4H-SiC (space group P63mc), B on C's site next to Ga on Si's site, 4H polytype, charge -1, spin 1/2, on the hexagonal site of Si and the quasi-cubic site of C, about Cs symmetry, nucleus: C with 3 Si at 1.85 to 1.86 Å and 1 Ga at 1.98 Å, 3.28 Å from the atom with the most spin, mean of 2 alike | PBEsol on HSE06 geometries | A$_{iso}$(¹³C) 6.85 MHz | axial component b of the carbon-13 hyperfine tensor (A∥ = a + 2b) 5.95 MHz | Voronoi spin population of the atom 0.056 electrons